Formula, Space group, Method, Result
Sr6YFe(BO3)6, R-3, DFT-HSE06, largest sphere-integrated Fe moment magnitude 4.09 μ_B
Ra2OsO4, I4/mmm, DFT-HSE06, largest sphere-integrated Os moment magnitude 0.96 μ_B; largest sphere-integrated O moment magnitude 0.17 μ_B
Rb2AuF6, C2/m, DFT-HSE06, largest sphere-integrated Au moment magnitude 0.40 μ_B; largest sphere-integrated F moment magnitude 0.22 μ_B
TiPtSi, P-62m, DFT-HSE06, largest sphere-integrated Ti moment magnitude 0.28 μ_B
Fr2NbCl6, Fm-3m, DFT-HSE06, largest sphere-integrated Nb moment magnitude 0.65 μ_B
monoclinic Fe6OF11, Cm, DFT-HSE06, largest sphere-integrated Fe moment magnitude 3.85 μ_B; largest sphere-integrated O moment magnitude 0.18 μ_B
CrIrO4, Cmmm, DFT-HSE06, largest sphere-integrated Cr moment magnitude 2.29 μ_B; largest sphere-integrated Ir moment magnitude 0.74 μ_B; largest sphere-integrated O moment magnitude 0.18 μ_B
triclinic LiNpO6As, P-1, DFT-HSE06, largest sphere-integrated Np moment magnitude 0.81 μ_B